Calculated properties

ScGaN2 (Pmmn), (010) surface, 6.7 Å film; revTPSS (remark: doubtful: it includes the strain energy of another functional's geometry); surface energy γ: 1.09 J/m2
AlAs₃GaIn(112̄0) (P3m1), 8.2-Å-thick slab; PBE+D3(BJ) (remark: doubtful: it includes the strain energy of another functional's geometry); surface energy γ: 0.74 J/m2